crystal	space group	method	net moment [μB/atom]
ScMg2Sb	P4/mmm	r2SCAN	0.00